Simulation summary

When a surface Hf atom (bonded to 5 O, and to 3 F of the adsorbate; 1.1 Å below the adsorbate-free surface's top heavy atom) beside intact adsorbed WF6 on bare monoclinic HfO2(001) (coverage 0.95 per nm²) is calculated with r2SCAN+rVV10 (remark: the surface is metastable, as it has a lower form; at best metastable, as a reacted form is lower; a bond of the surface opens), the shortest Hf–O bond is 1.98 Å, the Hf-O bond length (max) is 2.33 Å, the closest Hf–F contact distance to the adsorbate is 2.30 Å and the longest Hf–F bond length to the adsorbate is 2.37 Å.